Simulation summary

With PBE, we obtain for BaSn5 (space group P6/mmm) an atomic volume of 30.8 A^3/atom.